Computed values

dimerized Si0.5Ge0.5(100)-(2×1) with all dimer atoms singly capped by hydrogen, etch step (*Ge)2(*SiH)Ge• + CH3Cl(g) → (*Ge)2(*SiH)GeCl + CH3(g) (the dangling bond taking Cl from CH3Cl), simulation box with 1.22 nm² in-plane area by HSE06-D3(BJ)//r2SCAN+rVV10 with a ωB97M-V cluster correction (remark: r2SCAN+rVV10 missed its lab check on barriers; one random arrangement of the alloy; semilocal DFT tends to lower or remove radicals' barriers) → ΔE‡ relative to the adsorbed reactants 0.86 eV, saddle-point energy relative to the separated-reactant asymptote 0.58 eV, backward activation energy E_a,b (adsorbed products as reference) 0.65 eV, effective barrier (largest energy rise from an earlier to a later state along the pathway, including desorption) 0.86 eV
H:Si(100)-2×1 with both atoms of every dimer singly terminated, reaction Si-H* + Y(MeCp)3 → Si-Y(MeCp)2* + MeCpH (ligand exchange on a hydrogen-ended surface), simulation box cross-sectional area: 1.18 nm2 by RPBE//r2SCAN+rVV10 (remark: not checked against measurements) → barrier height ΔE‡ referenced to the adsorbed reactant state 1.38 eV, saddle-point energy relative to the reactant asymptote 2.04 eV, reverse energy barrier from the product state before desorption 0.09 eV, effective barrier with desorption included (largest climb from any state to a later one along the reaction path) 2.04 eV
α-cristobalite SiO2(101) with 4.9 single silanols per nm², reaction O-WF5* + H2Se → O-WF4(SeH)* + HF (co-reactant's ligand exchange; following O-H* + WF6 → O-WF5* + HF; the grafted W is bonded to one O of the surface), 1.63 nm² cell by rev-vdW-DF2//r2SCAN+rVV10 (remark: r2SCAN+rVV10 missed its lab check on barriers; a higher saddle may lie on the way) → barrier height ΔE‡ referenced to the adsorbed reactant state 0.93 eV, saddle-point energy relative to the reactant asymptote 0.53 eV, reverse energy barrier from the product state before desorption 0.43 eV, effective barrier with desorption included (largest climb from any state to a later one along the reaction path) 0.96 eV
otherwise unpassivated InP(110) surface, reaction AsH3(g) + CH3* → AsH2* + CH4(g) (exchange with a surface group; the molecule's H atom bonds to the surface group's C atom, and the rest of the molecule stays on the surface) at a surface In atom, neighbouring P site occupied by H, cell area 1.47 nm² by rev-vdW-DF2//r2SCAN+rVV10 (remark: not checked against measurements) → forward reaction barrier from the adsorbed state 0.87 eV, ΔE_TS with reactants at infinite separation as reference 0.31 eV, energy barrier of the reverse surface reaction, from adsorbed products 1.58 eV
(001)-oriented GaAs with a clean c(4×4)α surface, reaction AsH2C(CH3)3(g) → AsHC(CH3)3* + H* (dissociative adsorption; AsHC(CH3)3 goes to the Ga atom and H to the As atom) at the two atoms of one dimer (bare Ga and bare As), dimer located midway along its block, lateral cell area 1.28 nm² by r2SCAN+rVV10 (remark: this method missed its lab check on barriers) → forward reaction barrier from the adsorbed state 1.27 eV, ΔE_TS with reactants at infinite separation as reference 0.13 eV, backward reaction barrier 1.02 eV
Ge(100)-2×1 covered by SH and H (one each per dimer), same-side SH arrangement along the dimer row, reaction S-H* + TiCl4 → S-TiCl3* + HCl (first ligand exchange), slab model with a 1.28 nm² lateral cell by rev-vdW-DF2//r2SCAN+rVV10 (remark: r2SCAN+rVV10 missed its lab check on barriers) → forward reaction barrier from the adsorbed state 0.70 eV, ΔE_TS with reactants at infinite separation as reference 0.33 eV, energy barrier of the reverse surface reaction, from adsorbed products 0.03 eV, overall reaction barrier, maximum energy rise from any state to a subsequent state, including product desorption 0.70 eV
β-ZrF4(100) with one extra ZrF4 unit, ligand transfer F* + HBr → Br* + HF, which hands Br to the added Zr atom (originally bonded to 6 F), periodic surface cell, 1.54 nm² in area by rev-vdW-DF2//r2SCAN+rVV10 (remark: r2SCAN+rVV10 missed its lab check on barriers) → intrinsic barrier from the adsorbed state 0.37 eV, saddle-point energy relative to the separated reactants -0.03 eV, transition-state energy relative to the adsorbed products 0.13 eV
β-Si3N4(0001) surface with 6.0 NH2/nm² and 6.0 NH/nm², reaction N-H* + Nb(OEt)5 → N-Nb(OEt)4* + EtOH (first ligand exchange), simulation box cross-sectional area: 1.50 nm2 by rev-vdW-DF2//r2SCAN+rVV10 (remark: r2SCAN+rVV10 missed its lab check on barriers) → barrier height ΔE‡ referenced to the adsorbed reactant state 0.81 eV, saddle-point energy relative to the reactant asymptote -0.33 eV, reverse energy barrier from the product state before desorption 0.15 eV, effective barrier with desorption included (largest climb from any state to a later one along the reaction path) 1.12 eV
hydroxyl-terminated hexagonal La2O3(0001) with a surface OH density of 10.0 nm⁻², reaction O-TiCl3* + H2O → O-TiCl2(OH)* + HCl (co-reactant's ligand exchange; following O-H* + TiCl4 → O-TiCl3* + HCl; the grafted Ti is bonded to one O and two OH of the surface), slab model with a 1.20 nm² lateral cell by RPBE//r2SCAN+rVV10 (remark: r2SCAN+rVV10 missed its lab check on barriers; the barrier may be largely the molecule's release from another site) → forward reaction barrier from the adsorbed state 0.89 eV, ΔE_TS with reactants at infinite separation as reference 0.46 eV, reverse barrier from an intermediate 0.67 eV, overall reaction barrier, maximum energy rise from any state to a subsequent state, including product desorption 0.89 eV
a-SiOC (9 at.% C, H-free, Si42C10O64 supercell), reaction Si-O + CH3OH → Si-OCH3 + H-O of one molecule with one Si-O bond, attack on the Si of an SiO4 unit at one 1.67 Å bond chosen for a low saddle point, leaving O shared by 2 Si with a bridging angle of 133° by rev-vdW-DF2 on r2SCAN+rVV10 geometries (remark: barely checked against measurements; the glass is a bond-switching model; other bonds change too; probably about 0.2 eV too low, to judge by coupled cluster on molecules; includes the molecule's move from another atom, where it may react more easily) → activation energy E_a from the lowest-energy pre-reaction state at the bond 0.62 eV
fluorinated wurtzite ZnO(10-10), with 11.9 F per nm², etch step *ZnF + *O + HF(g) + H2O(g) → *ZnF-F + *O-H + H2O(g), where F is shared with Zn and Zn (HF splitting its H-F bond over ZnF and O, with H2O as the proton's relay), at a site with one Zn that starts bonded to O at 1.88, O at 1.93, O at 1.99 and F at 2.05 Å, 1.34 nm² cell by r2SCAN+rVV10 (remark: not checked against measurements; no saddle was found; the barrier from the intact adsorbed state is unknown; the surface is metastable, as it has a lower form) → E_act (measured from the beginning of the reaction pathway) 0.00 eV, effective barrier (largest energy rise from an earlier to a later state along the pathway, including desorption) 1.02 eV